crystal  functional  binding energy E_bind [eV]  log10 ΔV_T [mV]  common logarithm of the gate leakage in amperes per square centimeter  log₁₀ of the random telegraph signal (RTS) noise in µV
threefold-coordinated F in 3 nm HfO2 on 1.4 nm SiO2 with a −0.2 V dipole  VASP (PBEsol, Makov-Payne)  0.000  -0.622  -3.83  2.26